Formula, Symmetry, System, Functional, Mean atomic volume [A^3/atom]
NbW2Mo3C6, P3m1, +3% uniaxial strain along [11-20], DFT-r2SCAN, 10.8